We ran r²SCAN on the (110) facet of TiTa$_{2}$C$_{2}$ (C2/c, #15) (slab thickness = 13.3 Å) and found that its electron work function is 3.75 eV. We ran r²SCAN on the (101) facet of TiCo$_{8}$ (I4/mmm, #139) (slab thickness = 9.5 Å) (remark: doubtful) and found that its electron work function is 4.43 eV. When the (11-20) surface of MgMoN2 (P63/mmc) (4.3 Å film) is calculated with PBEsol, the electron work function is 3.86 eV. We ran r²SCAN on the (101) facet of Ruddlesden-Popper Sr$_{3}$Fe$_{2}$O$_{6}$ (slab thickness = 11.2 Å) (remark: not the ground state) and found that its electron work function is 3.16 eV.